BeSSeTeZn2 [Cm]
functional: DD-RSH-CAM
computed VBM–CBM gap: 2.89 eV

GaInSSe [Cm]
functional: r2SCAN+D4
computed VBM–CBM gap: 1.57 eV

Al4As8Ga3In [R3m]
functional: HSE06 hybrid DFT
computed VBM–CBM gap: 1.37 eV

LaPRh [I41md], under uniaxial strain of -2.4% in the [110] direction
functional: MN12-L
computed VBM–CBM gap: 0.00 eV
lab value: unstrained LaPRh (I41md): band gap = 0 eV (a metal, no gap)

CaPtSn [P4/nmm]
functional: PBEsol+SOC
computed VBM–CBM gap: 0.00 eV

Al2RuTi [I-4m2]
functional: PBE0
computed VBM–CBM gap: 1.55 eV

Ba2LaO6Ru [R-3], +1.5% biaxial strain parallel to (0001), zero out-of-plane strain
functional: GW (G0W0@r2SCAN)
remark: not the ground state
computed VBM–CBM gap: 1.88 eV

P2PtSi [P-4m2]
functional: HSE06 hybrid DFT
computed VBM–CBM gap: 0.00 eV

Ba3Se2Te [P-3m1]
functional: HSE06 hybrid DFT
computed VBM–CBM gap: 2.46 eV

AuClCs2 [Cmcm], biaxial ε∥ = +1.2%, (001) plane
functional: GLLB-SC
computed VBM–CBM gap: 2.33 eV

BaGeNiSn2 [I4mm]
functional: HSE06 hybrid DFT
computed VBM–CBM gap: 0.00 eV

NZnZr2 [C2/m]
functional: HSE12s
computed VBM–CBM gap: 0.00 eV